DFT results

pyridine adsorbed on hydroxylated monoclinic HfO2(-111), with 2.3 terminal OH, 2.3 bridging OH and 2.3 H2O per nm², coverage 0.76 per nm², intact / r2SCAN+rVV10 / energy cost of deforming the surface to its adsorbed geometry 0.25 eV / adsorbate strain energy (distortion/interaction analysis) 0.02 eV / interaction energy between the distorted adsorbate and distorted surface -1.52 eV / nonlocal correlation contribution to the adsorption energy (dispersion) -0.37 eV
F2 adsorbed on Si-CH3-terminated a-SiO2 (4.1 Si-CH3 nm⁻²), associative (non-dissociative) adsorption at 0.69 nm⁻² / r2SCAN+rVV10 (remark: one small patch, and a learned potential made the glass; at best metastable, as a reacted form is lower in r2SCAN+rVV10) / energy cost of deforming the surface to its adsorbed geometry 0.00 eV / adsorbate strain energy (distortion/interaction analysis) 0.00 eV / interaction energy between the distorted adsorbate and distorted surface -0.19 eV / nonlocal correlation contribution to the adsorption energy (dispersion) -0.10 eV / change in vibrational zero-point energy (ZPE) due to adsorption 0.01 eV / highest harmonic vibrational frequency of the adsorbate 1002 cm^-1
CH4 on H-terminated 4H-SiC(0001), all top-layer Si dangling bonds capped by H, associative (non-dissociative) adsorption at 1.02 nm⁻² / r2SCAN+rVV10 / energy cost of deforming the surface to its adsorbed geometry 0.00 eV / adsorbate strain energy (distortion/interaction analysis) 0.00 eV / interaction energy between the distorted adsorbate and distorted surface -0.09 eV / nonlocal correlation contribution to the adsorption energy (dispersion) -0.07 eV / change in vibrational zero-point energy (ZPE) due to adsorption 0.02 eV / highest harmonic vibrational frequency of the adsorbate 3146 cm^-1
tBuNH2 adsorbed on Si(100)-(2×1), with one Cl on each dimer atom, associative (non-dissociative) adsorption at 0.85 nm⁻² / r2SCAN+rVV10 (remark: at best metastable, as a reacted form is lower in r2SCAN+rVV10) / energy cost of deforming the surface to its adsorbed geometry 0.00 eV / adsorbate strain energy (distortion/interaction analysis) 0.00 eV / interaction energy between the distorted adsorbate and distorted surface -0.30 eV / nonlocal correlation contribution to the adsorption energy (dispersion) -0.19 eV
C2H2 adsorbed on amorphous Al2O3 with 7.2 OH per nm², coverage 0.90 per nm², intact / r2SCAN+rVV10 (remark: one small patch, and a learned potential made the glass; the surface is metastable, as it has a lower form; at best metastable, as a reacted form is lower in r2SCAN+rVV10) / energy cost of deforming the surface to its adsorbed geometry 0.13 eV / adsorbate strain energy (distortion/interaction analysis) 0.00 eV / interaction energy between the distorted adsorbate and distorted surface -0.60 eV / nonlocal correlation contribution to the adsorption energy (dispersion) -0.15 eV / change in vibrational zero-point energy (ZPE) due to adsorption 0.04 eV / highest harmonic vibrational frequency of the adsorbate 3457 cm^-1
TaCl5 adsorbed on Si0.5Ge0.5(100), with OH on each dimer's Si and H on its Ge, on alternate sides of the row, coverage 0.82 per nm², intact / r2SCAN+rVV10 (remark: one random arrangement of the alloy) / energy cost of deforming the surface to its adsorbed geometry 0.23 eV / adsorbate strain energy (distortion/interaction analysis) 0.43 eV / interaction energy between the distorted adsorbate and distorted surface -2.03 eV / nonlocal correlation contribution to the adsorption energy (dispersion) -0.47 eV / change in vibrational zero-point energy (ZPE) due to adsorption 0.02 eV / highest harmonic vibrational frequency of the adsorbate 399 cm^-1
AsH3 on NH-terminated TiN(111), with 1 ML NH in the next-layer N sites, associative (non-dissociative) adsorption at 1.08 nm⁻² / r2SCAN+rVV10 (remark: an idealized termination) / energy cost of deforming the surface to its adsorbed geometry 0.01 eV / adsorbate strain energy (distortion/interaction analysis) 0.00 eV / interaction energy between the distorted adsorbate and distorted surface -0.24 eV / nonlocal correlation contribution to the adsorption energy (dispersion) -0.15 eV / change in vibrational zero-point energy (ZPE) due to adsorption 0.02 eV / highest harmonic vibrational frequency of the adsorbate 2189 cm^-1
trisilylamine adsorbed on β-Si3N4(0001) with 6.0 F and 6.0 NH per nm², coverage 0.67 per nm², intact / r2SCAN+rVV10 / energy cost of deforming the surface to its adsorbed geometry 0.01 eV / adsorbate strain energy (distortion/interaction analysis) 0.07 eV / interaction energy between the distorted adsorbate and distorted surface -0.59 eV / nonlocal correlation contribution to the adsorption energy (dispersion) -0.36 eV